- MnCo2Pt5Ni2 [P2/m]: GGA-PBEsol polycrystalline longitudinal sound velocity 4.881 km s⁻¹, polycrystalline shear wave velocity 2.607 km s⁻¹, θD from the mean sound velocity 367.5 K
- TiCo3 [Pm-3m], in the unit cell of ZrCo3: SevenNet-l3i5 (machine-learned potential) polycrystalline longitudinal sound velocity 5.064 km s⁻¹, polycrystalline shear wave velocity 2.136 km s⁻¹, θD from the mean sound velocity 304.1 K
- TiCo4Cu [F-43m], on the lattice of TiCo4Pt: MACE-MPA-0 (machine-learned potential) polycrystalline longitudinal sound velocity 5.746 km s⁻¹, polycrystalline shear wave velocity 2.968 km s⁻¹, θD from the mean sound velocity 427.4 K
- Co4N [Pm-3m]: MACE-MPA-0 (machine-learned potential) polycrystalline longitudinal sound velocity 6.553 km s⁻¹, polycrystalline shear wave velocity 3.604 km s⁻¹, θD from the mean sound velocity 553.8 K
- TaRuFeIn [F-43m], on the lattice of TaRuFeAl: MACE-MPA-0 (machine-learned potential) polycrystalline longitudinal sound velocity 6.355 km s⁻¹, polycrystalline shear wave velocity 3.220 km s⁻¹, θD from the mean sound velocity 446.1 K
- Hf4BN3 [Pm-3m]: SevenNet-0 (machine-learned potential) polycrystalline longitudinal sound velocity 5.868 km s⁻¹, polycrystalline shear wave velocity 3.094 km s⁻¹, θD from the mean sound velocity 446.9 K
- double perovskite barium nickel tungstate: SevenNet-l3i5 (machine-learned potential) polycrystalline longitudinal sound velocity 5.497 km s⁻¹, polycrystalline shear wave velocity 2.971 km s⁻¹, θD from the mean sound velocity 411.7 K
- pseudocubic Si3P4 [P-43m]: PET-OMat-S (machine-learned potential) polycrystalline longitudinal sound velocity 7.475 km s⁻¹, polycrystalline shear wave velocity 4.650 km s⁻¹, θD from the mean sound velocity 573.8 K
- RbNa2Bi [Fm-3m]: WC polycrystalline longitudinal sound velocity 2.701 km s⁻¹, polycrystalline shear wave velocity 1.617 km s⁻¹, θD from the mean sound velocity 167.6 K
- SrCo3B [Imma]: GGA-PBEsol polycrystalline longitudinal sound velocity 5.278 km s⁻¹, polycrystalline shear wave velocity 2.787 km s⁻¹, θD from the mean sound velocity 382.1 K
- Heusler TiRu2Al [Fm-3m]: SevenNet-0 (machine-learned potential) polycrystalline longitudinal sound velocity 5.853 km s⁻¹, polycrystalline shear wave velocity 2.647 km s⁻¹, θD from the mean sound velocity 366.7 K
- In4PAsSb2 [I-42m]: PET-OMat-S (machine-learned potential) polycrystalline longitudinal sound velocity 3.746 km s⁻¹, polycrystalline shear wave velocity 2.064 km s⁻¹, θD from the mean sound velocity 215.5 K